Formula  Space group  Functional  Remark  Result
Pt₃Mo  #139  RPA@PBEsol  doubtful: it includes the strain energy of another functional's geometry  ΔH_f -0.30 eV per atom
Zn₃Cd₃SeTe₅  #156  Stillinger-Weber (force field)  -  min. optical phonon freq. at Γ (imag. as negative) 27.26 cm^-1